[DFT-r2SCAN] amorphous mixed oxide of indium, gallium and zinc in the atomic proportions 2:2:1, O atom (bonded to 1 In and 2 Ga at 1.82 to 2.20 Å), quenched sample no. 1, free of defects (remark: such values missed their lab check; a learned potential made the glass): quadrupole coupling C_Q of ¹⁷O = 5.58 MHz, field-gradient asymmetry η = 0.56